DFT results

Within PBE, Ni5PtFe6 [P4/mmm] (+0.8% uniaxial strain along [110]) is found to have a lattice constant a of 2.578 Å, a lattice constant c of 21.41 Å, a density of 9.612 g/cm³, a mean distance to the nearest neighbour of 2.520 Å, a shortest distance from Ni to its first shell of neighbours of 2.514 Å and a longest distance from Ni to its first shell of neighbours of 2.578 Å.